Calculated properties

DFT (PBEsol) predicts that Zr2HfPdSi4 in Pm (uniaxially strained by +1.2% along [100]) has a density of states within about 0.2 eV of the Fermi level of 0.536 states/eV per atom, an energy relative to the unstrained cell of 1.373 meV/atom and a uniaxial stress, positive in tension of 1.936 GPa.
LAK predicts that BiInTe3 in R3m has a density of states within about 0.2 eV of the Fermi level of 0.528 states/eV per atom.
AM05 predicts that Nb5Mo in P4/mmm (under +1.8% shear between [001] and [110]) has a density of states within about 0.2 eV of the Fermi level of 1.196 states/eV per atom.
PBEsol+SOC gives Pd5PbGe in P4/mmm a density of states within about 0.2 eV of the Fermi level of 0.143 states/eV per atom.
MS-PBEl gives HfNbVTe6 in P3m1 a density of states within about 0.2 eV of the Fermi level of 0.531 states/eV per atom, a spin polarisation near the Fermi level of 27.38 % and a largest spin moment on one atom of 1.624 μB.
r2SCAN meta-GGA predicts that Ti5Zn3 in Cmmm has a density of states within about 0.2 eV of the Fermi level of 0.890 states/eV per atom.
DFT-LDA predicts that Hf2NiSi2 in C2/m ((001) biaxial strain, ε = -2.4%) has a density of states within about 0.2 eV of the Fermi level of 0.508 states/eV per atom.
optB88-vdW predicts that Mn2CoNi3 in Cmmm has a density of states within about 0.2 eV of the Fermi level of 1.190 states/eV per atom, a spin polarisation near the Fermi level of 37.32 % and a largest spin moment on one atom of 2.765 μB.
HSE06 hybrid DFT gives Sr2Ga2Bi in Cmmm a density of states within about 0.2 eV of the Fermi level of 0.435 states/eV per atom.
DFT (PBEsol) gives IrSn2 in Fm-3m (under biaxial strain of +1.5% in the (110) plane, other dimensions fixed) a density of states within about 0.2 eV of the Fermi level of 0.456 states/eV per atom, a mean Fermi velocity of 7.279 10⁵ m/s, an energy relative to the unstrained cell of 7.081 meV/atom and a mean in-plane stress, positive in tension of 3.902 GPa.
r2SCAN meta-GGA gives NbAlF3 in Pm-3m (on the lattice of NbInF3) a density of states within about 0.2 eV of the Fermi level of 1.354 states/eV per atom.
HSE06 hybrid DFT gives La3Pb7 in Cmmm a density of states within about 0.2 eV of the Fermi level of 0.398 states/eV per atom.